Calculated properties

ScOF [C2/m] | r²SCAN+rVV10 | formation energy -4.01 eV/atom